compound	theory	depth of the first electron [eV]	relaxation energy of the first electron [eV]	binding energy [eV]
HfO₂ with an O vacancy on a threefold site next to La and Sr (Δμ(O) = −2 eV)	r2SCAN (Freysoldt)	0.803	0.818	3.19